Computed values

## Au-Cu-In-Bi compound AuCuIn2Bi4 (P3m1, No. 156)
PET-MAD-S 1.6 (machine-learned potential) results
bulk modulus: 60 GPa

## rubidium ytterbium selenide RbYbSe2 (R-3m, No. 166)
GGA-PBEsol results
V/N: 28.7 Å^3/atom

## CdGePAs (Cc, No. 9)
r²SCAN results
V/N: 23.8 Å^3/atom

## half-Heusler VCoGe
r²SCAN results
lattice parameter a: 5.469 Å
density: 7.412 g/cm3
mean NN distance: 2.368 Å

## Ni-Rh-Al compound Ni2RhAl3 (P3m1, No. 156)
GGA-PBEsol results
bulk modulus: 155 GPa

## ordered Zr0.5Ti0.5Si (Pmm2, No. 25), at 3 GPa
r²SCAN results
V/N: 16.1 Å^3/atom

## barium gold gallium germanide Ba2Au4GaGe3 (P-4m2, No. 115)
GGA-PBEsol results
ΔE_f: -0.57 eV per atom

## 1T-SiTe2 (P-3m1), +3% uniaxial strain along [11-20], other dimensions held
r2SCAN+D3(BJ) results
near-Fermi-level density of states (DOS, window half-width ≈ 0.2 eV): 0.410 states/eV per atom
avg. Fermi velocity v_F: 4.555 10⁵ m/s
strain-induced change in total energy: 6.193 meV/atom
uniaxial stress σ (positive in tension): 2.377 GPa